Calculated properties

Formula; Symmetry; Functional; Remark; Mixing energy relative to Sr and Li in the Fm-3m structure [meV/atom]
SrLi intermetallic; P4/mmm; DFT-PBEsol; doubtful: the cell and its end members may not have kept one structure; 22.74